Simulation summary

Task: estimate the r2SCAN meta-GGA result for TlCu2VO4 (P4_2/nmc, no. 137).
Answer: magnetic moment 0.00 μB per atom

Task: estimate the DFT (PBE) result for Li2SiO3 (Cmc21).
Answer: magnetic moment 0.00 μB per atom

Q: What does r²SCAN+rVV10 give for RbIn5S8 (C2/m, no. 12)?
A: The magnetic moment is 0.00 μB per atom.

Task: estimate the r2SCAN meta-GGA result for CsPb (C2/c, no. 15).
Answer: magnetic moment 0.00 μB per atom